Ga8Sb7P (space group P3m1, No. 156)
functional: r2SCAN meta-GGA
alloy formation enthalpy from the P63mc parent compounds GaP and GaSb: 24.86 meV/atom